Computed values

non-crystalline In-Ga oxide of metal composition In:Ga = 2:1, In atom (bonded to 4 O; to 5 O without the defect; 2.97 Å from the defect) at interstitial H (charge -1; as H on metal; nearest metals In at 1.9 Å, Ga at 2.4 Å, In at 2.6 Å, Ga at 2.9 Å and In at 3.0 Å) | r2SCAN (remark: not checked against measurements; a learned potential made the glass; usually not the lowest form at this charge; without the cell's charged background, about 0.2 eV higher per unit of positive charge; with the core hole its sign may differ) | initial-state In 1s binding-energy shift (relative to its element's mean in the defect-free film): 0.39 eV | initial-state In 1s binding-energy shift (relative to the same atom without the defect): 0.12 eV
amorphous In-Ga-Zn oxide (In:Ga:Zn = 2:1:3), In atom (bonded to 6 O; to 5 O without the defect; 2.33 Å from the defect) at an O vacancy (charge +2; the missing O was bonded to 2 In, 1 Ga and 1 Zn; nearest metals In at 2.2 Å, Ga at 2.3 Å, In at 2.3 Å, Zn at 2.9 Å and Zn at 3.4 Å) | r2SCAN (remark: not checked against measurements; a learned potential made the glass; includes a lasting rearrangement of the glass; without the cell's charged background, about 0.2 eV higher per unit of positive charge; with the core hole its sign may differ) | initial-state In 1s binding-energy shift (relative to its element's mean in the defect-free film): 0.49 eV | initial-state In 1s binding-energy shift (relative to the same atom without the defect): 0.18 eV
low-density a-InGaZnO4 (ρ = 5.53 g/cm³), In atom (bonded to 5 O; to 6 O without the defect; 3.66 Å from the defect) at an O vacancy holding two H (charge 0; as two H on metals; the missing O was bonded to 2 In and 2 Zn; nearest metals In at 2.0 Å, Zn at 2.2 Å, In at 2.3 Å, Zn at 2.5 Å and Zn at 3.5 Å) | r2SCAN (remark: not checked against measurements; a learned potential made the glass; with the core hole its sign may differ) | initial-state In 1s binding-energy shift (relative to its element's mean in the defect-free film): -0.30 eV | initial-state In 1s binding-energy shift (relative to the same atom without the defect): 0.09 eV
amorphous In-Ga oxide (In:Ga = 1:1), In atom (bonded to 5 O; 3.44 Å from the defect) at an O vacancy holding one H (charge -1; as H on metal; the missing O was bonded to 3 In; nearest metals In at 1.7 Å, In at 1.9 Å, In at 2.4 Å, Ga at 3.4 Å and In at 3.4 Å) | r2SCAN (remark: not checked against measurements; a learned potential made the glass; metals trap two of the electrons, and in HSE06 such forms are almost never as stable as charge +1; without the cell's charged background, about 0.2 eV higher per unit of positive charge; with the core hole its sign may differ) | initial-state In 1s binding-energy shift (relative to its element's mean in the defect-free film): 0.01 eV | initial-state In 1s binding-energy shift (relative to the same atom without the defect): -0.06 eV
amorphous In-Ga-Zn oxide (In:Ga:Zn = 4:1:1), In atom (bonded to 6 O; 3.78 Å from the defect) (the higher in shift of 2 such) at an O vacancy holding two H (charge +2; as one H on metal and a hydroxyl; the missing O was bonded to 2 In, 1 Ga and 1 Zn; nearest metals In at 1.6 Å, Ga at 2.4 Å, In at 2.5 Å, Zn at 2.8 Å and In at 3.7 Å) | r2SCAN (remark: not checked against measurements; a learned potential made the glass; without the cell's charged background, about 0.2 eV higher per unit of positive charge; with the core hole its sign may differ) | initial-state In 1s binding-energy shift (relative to its element's mean in the defect-free film): 0.43 eV | initial-state In 1s binding-energy shift (relative to the same atom without the defect): 0.14 eV
amorphous In-Ga-Zn oxide (In:Ga:Zn = 1:3:6), In atom (bonded to 5 O; 3.92 Å from the defect) at an O vacancy (charge +2; the missing O was bonded to 1 In and 2 Zn; nearest metals In at 2.3 Å, Zn at 2.6 Å, Zn at 2.9 Å, Zn at 2.9 Å and Zn at 3.1 Å) | r2SCAN (remark: not checked against measurements; a learned potential made the glass; without the cell's charged background, about 0.2 eV higher per unit of positive charge; with the core hole its sign may differ) | initial-state In 1s binding-energy shift (relative to its element's mean in the defect-free film): -0.22 eV | initial-state In 1s binding-energy shift (relative to the same atom without the defect): 0.08 eV
a-InGaZnO (In:Ga:Zn = 10:1:1), In atom (bonded to 5 O; 2.75 Å from the defect) at an O vacancy holding two H (charge +2; as one H on metal and a hydroxyl; the missing O was bonded to 3 In; nearest metals In at 1.8 Å, In at 2.3 Å, In at 2.3 Å, In at 3.2 Å and In at 3.6 Å) | r2SCAN (remark: not checked against measurements; a learned potential made the glass; without the cell's charged background, about 0.2 eV higher per unit of positive charge; with the core hole its sign may differ) | initial-state In 1s binding-energy shift (relative to its element's mean in the defect-free film): 0.21 eV | initial-state In 1s binding-energy shift (relative to the same atom without the defect): 0.21 eV
a-InGaZnO (In:Ga:Zn = 4:2:3), In atom (bonded to 6 O; 3.25 Å from the defect) at interstitial H (charge -1; as H on metal; nearest metals Zn at 1.6 Å, In at 1.9 Å, In at 2.4 Å, In at 3.1 Å and In at 3.2 Å) | r2SCAN (remark: not checked against measurements; a learned potential made the glass; usually not the lowest form at this charge; includes a lasting rearrangement of the glass; without the cell's charged background, about 0.2 eV higher per unit of positive charge; with the core hole its sign may differ) | initial-state In 1s binding-energy shift (relative to its element's mean in the defect-free film): -0.61 eV | initial-state In 1s binding-energy shift (relative to the same atom without the defect): -0.06 eV
a-InGaZnO (In:Ga:Zn = 1:2:1), In atom (bonded to 6 O; 3.59 Å from the defect) at an O vacancy holding one H (charge +1; as H on metal; the missing O was bonded to 1 Ga and 3 Zn; nearest metals Zn at 1.7 Å, Zn at 1.9 Å, Zn at 2.1 Å, Ga at 2.7 Å and In at 3.5 Å) | r2SCAN (remark: not checked against measurements; a learned potential made the glass; without the cell's charged background, about 0.2 eV higher per unit of positive charge; with the core hole its sign may differ) | initial-state In 1s binding-energy shift (relative to its element's mean in the defect-free film): -0.04 eV | initial-state In 1s binding-energy shift (relative to the same atom without the defect): 0.08 eV
a-InGaZnO (In:Ga:Zn = 3:1:2), In atom (bonded to 6 O; 3.65 Å from the defect) at an O vacancy holding two H (charge 0; as two H on metals; the missing O was bonded to 1 In, 1 Ga and 2 Zn; nearest metals Zn at 1.9 Å, Ga at 1.9 Å, Zn at 2.2 Å, In at 2.8 Å and Ga at 3.4 Å) | r2SCAN (remark: not checked against measurements; a learned potential made the glass; with the core hole its sign may differ) | initial-state In 1s binding-energy shift (relative to its element's mean in the defect-free film): -0.45 eV | initial-state In 1s binding-energy shift (relative to the same atom without the defect): -0.35 eV
a-InGaZnO (In:Ga:Zn = 5:1:3), In atom (with a share of the trapped electrons; neighbours O at 2.09, 2.11 and 2.19 Å; nearest metal In at 2.81 Å; 3.85 Å from the defect) at interstitial H (charge -1; as a hydroxyl; nearest metals Zn at 2.4 Å, Ga at 2.5 Å, In at 2.6 Å, In at 2.7 Å and In at 2.8 Å) | r2SCAN (remark: not checked against measurements; a learned potential made the glass; metals trap two of the electrons, and in HSE06 such forms are almost never as stable as charge +1; without the cell's charged background, about 0.2 eV higher per unit of positive charge; with the core hole its sign may differ) | initial-state In 1s binding-energy shift (relative to its element's mean in the defect-free film): 0.26 eV | initial-state In 1s binding-energy shift (relative to the same atom without the defect): 0.50 eV
In2O3 in the amorphous state, In atom (bonded to 6 O; to 5 O without the defect; 3.78 Å from the defect) at interstitial H (charge +1; as a hydroxyl; nearest metals In at 2.6 Å, In at 2.6 Å, In at 2.8 Å, In at 2.8 Å and In at 3.5 Å) | r2SCAN (remark: not checked against measurements; a learned potential made the glass; without the cell's charged background, about 0.2 eV higher per unit of positive charge; with the core hole its sign may differ) | initial-state In 1s binding-energy shift (relative to its element's mean in the defect-free film): -0.33 eV | initial-state In 1s binding-energy shift (relative to the same atom without the defect): 0.09 eV
amorphous In-Zn oxide (In:Zn = 2:1), In atom (neighbours O at 2.01, 2.06, 2.12, 2.25 and 2.29 Å; nearest metal Zn at 3.02 Å; 2.56 Å from the defect) at interstitial H (charge +1; as a hydroxyl; nearest metals Zn at 2.3 Å, In at 2.6 Å, In at 2.7 Å, In at 2.8 Å and In at 2.8 Å) | r2SCAN (remark: not checked against measurements; a learned potential made the glass; without the cell's charged background, about 0.2 eV higher per unit of positive charge; with the core hole its sign may differ) | initial-state In 1s binding-energy shift (relative to its element's mean in the defect-free film): 0.01 eV | initial-state In 1s binding-energy shift (relative to the same atom without the defect): 0.32 eV
amorphous In-Ga-Zn oxide (In:Ga:Zn = 2:3:1), In atom (neighbours O at 2.07, 2.10, 2.13, 2.15, 2.27 and 2.53 Å; nearest metal Zn at 3.10 Å), defect-free, quenched sample 1 | r2SCAN (remark: not checked against measurements; a learned potential made the glass) | initial-state In 1s binding-energy shift (relative to its element's mean in the defect-free film): -0.51 eV
a-InGaZnO (In:Ga:Zn = 1:1:4), In atom (bonded to 5 O; 3.71 Å from the defect) at interstitial H (charge +1; as a hydroxyl; nearest metals Ga at 2.5 Å, Zn at 2.5 Å, Zn at 2.6 Å, Zn at 2.7 Å and In at 2.8 Å) | r2SCAN (remark: not checked against measurements; a learned potential made the glass; without the cell's charged background, about 0.2 eV higher per unit of positive charge; with the core hole its sign may differ) | initial-state In 1s binding-energy shift (relative to its element's mean in the defect-free film): -0.02 eV | initial-state In 1s binding-energy shift (relative to the same atom without the defect): 0.08 eV
non-crystalline In-Zn oxide of metal composition In:Zn = 5:1, In atom (bonded to 5 O; 2.85 Å from the defect) at interstitial H (charge -1; as a hydroxyl; nearest metals In at 2.4 Å, In at 2.7 Å, In at 2.7 Å, In at 2.7 Å and In at 2.8 Å) | r2SCAN (remark: not checked against measurements; a learned potential made the glass; it may ionize in a larger cell; metals trap two of the electrons, and in HSE06 such forms are almost never as stable as charge +1; without the cell's charged background, about 0.2 eV higher per unit of positive charge; with the core hole its sign may differ) | initial-state In 1s binding-energy shift (relative to its element's mean in the defect-free film): -0.16 eV | initial-state In 1s binding-energy shift (relative to the same atom without the defect): -0.18 eV